Computed values

When Be on Hf's site in monoclinic HfO2 (P21/c) (net spin 1 μB at charge -1 and 0 μB at charge -2) is calculated with HISS (remark: it has rearranged away from the named sites; one charge is never the lowest (negative U); such values missed their lab check), the vertical photoluminescence energy for electron capture at charge -1 is 3.55 eV and the vertical photoionization energy for electron emission from charge state -2 is 6.45 eV.